r2SCAN+rVV10//rev-vdW-DF2 gives H2 adsorbed on Si-terminated TaSi2(10-12) precovered with 5.2 Cl per nm² (1.53 nm² cell) (remark: a rough estimate, and no saddle) an E_pen through the adlayer (relative to the gas phase) of 0.19 eV. r2SCAN+rVV10//rev-vdW-DF2 gives Al(CH3)3 on Al-terminated γ-TiAl(110) with 6.6 I nm⁻² preadsorbed (1.37 nm² cell) (remark: may include a further rebuilding of the surface; the slab's lower magnetic state isn't used; a rough estimate, and no saddle) an E_pen through the adlayer (relative to the gas phase) of 1.61 eV. r2SCAN+rVV10//rev-vdW-DF2 gives SiH4 adsorbed on Rh(111) precovered with 11.9 F per nm² (1.01 nm² cell) (remark: the slab's lower magnetic state isn't used; a rough estimate, and no saddle) an E_pen through the adlayer (relative to the gas phase) of 0.25 eV. RPBE//rev-vdW-DF2 gives Mo((CH3)3CN)2(N(CH3)2)2 adsorbed on Si-terminated tetragonal MoSi2(112) precovered with 4.8 CH3 per nm² (1.65 nm² cell) (remark: a rough estimate, and no saddle; the path's top lies elsewhere) an E_pen through the adlayer (relative to the gas phase) of 7.11 eV.